* a-InGaZnO4 cooled at a rate of 270 × 10¹² K/s, Zn atom (neighbours O at 1.95, 2.01 and 2.08 Å; H at 1.64 Å; nearest metal Zn at 3.01 Å; 1.64 Å from the defect) at interstitial H (charge -1; as H on metal; nearest metals Zn at 1.6 Å, Zn at 1.8 Å, In at 2.7 Å, Zn at 3.2 Å and Zn at 3.6 Å): DFT-r2SCAN (remark: not checked against measurements; a learned potential made the glass; the structure isn't a minimum in HSE06; usually not the lowest form at this charge; without the cell's charged background, about 0.2 eV higher per unit of positive charge; with the core hole its sign may differ) ΔEB(Zn 1s, initial state) with respect to the pristine-film Zn average 0.23 eV, Zn 1s binding energy shift in the initial-state approximation, relative to the same atom without the defect 0.24 eV
* amorphous indium-zinc oxide (1:3 In:Zn), Zn atom (bonded to 4 O; 3.29 Å from the defect) at an O vacancy (charge +2; the missing O was bonded to 4 In; nearest metals In at 2.2 Å, In at 2.5 Å, In at 2.6 Å, In at 2.6 Å and Zn at 2.9 Å): DFT-r2SCAN (remark: not checked against measurements; a learned potential made the glass; without the cell's charged background, about 0.2 eV higher per unit of positive charge; with the core hole its sign may differ) ΔEB(Zn 1s, initial state) with respect to the pristine-film Zn average 0.01 eV, Zn 1s binding energy shift in the initial-state approximation, relative to the same atom without the defect 0.17 eV